First-principles data

Cs3Mo2Br9 (P63/mmc) | HSE06 | max. abs. magnetic moment per Mo atom (within atomic spheres) 2.15 μB